Computed values

La2CeNiO6 (P4/mmm) by r2SCAN+U → enthalpy of formation -3.2 eV/atom
HfO2 (R-3) by r²SCAN → enthalpy of formation -3.7 eV/atom; vs experiment: HfO2 (phase not stated): formation enthalpy -1147.7 kJ/mol